First-principles data

bare Mo(110), C atom (bonded to 3 C and O) of intact adsorbed tBuOH, coverage 0.89 per nm²
functional: r²SCAN ΔSCF on r²SCAN+rVV10 geometries
remark: its lab check passed, but had no case like this
C 1s core-level binding energy relative to E_F (calibrated against one experimental peak): 287.13 eV